{"compound": "MgHgZn2Se4", "space_group": "I-42m, no. 121", "method": "r2SCAN+rVV10", "distance between the nearest zinc and selenium atoms [angstrom]": 2.46, "distance between the nearest magnesium and selenium atoms [angstrom]": 2.55, "distance between the nearest mercury and selenium atoms [angstrom]": 2.65}
{"compound": "Ba2ScCl7", "space_group": "P21/c", "method": "r2SCAN+rVV10", "distance between the nearest scandium and chlorine atoms [angstrom]": 2.42, "distance between the nearest barium and chlorine atoms [angstrom]": 2.98}
{"compound": "Ba2Pd6PtGe", "space_group": "C2/m, no. 12", "method": "r2SCAN", "distance between the nearest palladium and germanium atoms [angstrom]": 2.45, "distance between the nearest palladium and platinum atoms [angstrom]": 2.68, "distance between the nearest barium and palladium atoms [angstrom]": 3.22}
{"compound": "Ca3Cu4Si4", "space_group": "Immm", "method": "r2SCAN", "NN Si–Si separation [angstrom]": 2.37, "distance between the nearest copper and silicon atoms [angstrom]": 2.48, "distance between the nearest calcium and silicon atoms [angstrom]": 2.94}
{"compound": "Au2MnSn", "space_group": "P4/mmm, no. 123", "method": "r2SCAN", "NN Au–Au separation [angstrom]": 2.78, "distance between the nearest gold and manganese atoms [angstrom]": 2.84, "distance between the nearest gold and tin atoms [angstrom]": 3.00}
{"compound": "Rb3Cu2PdF9", "space_group": "P-3m1, no. 164", "method": "r2SCAN", "distance between the nearest copper and fluorine atoms [angstrom]": 2.03, "distance between the nearest palladium and fluorine atoms [angstrom]": 2.15, "distance between the nearest rubidium and fluorine atoms [angstrom]": 2.91}
{"compound": "Tl2AgPu3O12", "space_group": "C2/m, no. 12", "method": "r2SCAN", "distance between the nearest plutonium and oxygen atoms [angstrom]": 1.79, "distance between the nearest silver and oxygen atoms [angstrom]": 2.23, "distance between the nearest thallium and oxygen atoms [angstrom]": 2.84}
{"compound": "K2NiSb2", "space_group": "Cmcm, no. 63", "method": "r2SCAN+rVV10", "distance between the nearest nickel and antimony atoms [angstrom]": 2.52, "distance between the nearest potassium and nickel atoms [angstrom]": 3.16, "distance between the nearest potassium and antimony atoms [angstrom]": 3.53}